First-principles data

C (space group Fd-3m), substitutional Se (Se_C), charge +1, spin 1/2, about Cs symmetry, nucleus: C with 4 C at 1.54 to 1.57 Å, 2.93 Å from the atom with the most spin
functional: hybrid DFT (HSE06)
carbon-13 contact hyperfine coupling: 34.9 MHz
axial component b of the carbon-13 hyperfine tensor (A∥ = a + 2b): 0.97 MHz
site spin magnetisation (Voronoi-cell integration): 0.011 electrons
s-orbital spin population in the atom's PAW sphere: 0.005 electrons
atomic p spin population ρ_p (PAW sphere): 0.004 electrons

4H-SiC (space group P63mc), interstitial Au, 4H polytype, charge 0, spin 1/2, about C1 symmetry, nucleus: C with 3 Si at 1.81 to 1.90 Å and 1 Au at 2.01 Å, 2.43 Å from the atom with the most spin
functional: PBEsol on HSE06 geometries
remark: this charge is never the stable one
carbon-13 contact hyperfine coupling: 17.9 MHz
axial component b of the carbon-13 hyperfine tensor (A∥ = a + 2b): 6.98 MHz
site spin magnetisation (Voronoi-cell integration): 0.070 electrons